Simulation summary

Pt5Sc2Zn (space group Pbam) by DFT (PBEsol) -> min. optical phonon freq. at Γ (imag. as negative) 54.01 cm⁻¹